compound	space group	case	theory	remark	result
HfSnGe2O8	#21	-	MACE-MPA-0 (machine-learned potential)	-	heat of formation -2.2 eV per atom
YB2C2(101) surface	#127	8.8 Å slab	DFT (PBEsol)	-	⟨dNN⟩ 1.702 Å; film thickness t from the outermost nuclear positions 7.800 Å; shortest interatomic distance 1.500 Å
SrInCdSb2	P3m1	-	LAK	-	electronic density of states near the Fermi level (within about 0.4 eV) 0.265 states/eV per atom
Mg5Zn2O7	#12	-	revPBE	doubtful: it includes the strain energy of another functional's geometry	heat of formation -2.1 eV per atom